Calculated properties

## tetragonal Sr2ZrSnO6 (strontium zirconium tin oxide) (I4/m)
PBE results
relative energy E_rel (reference: Amm2 structure): -43.13 meV/atom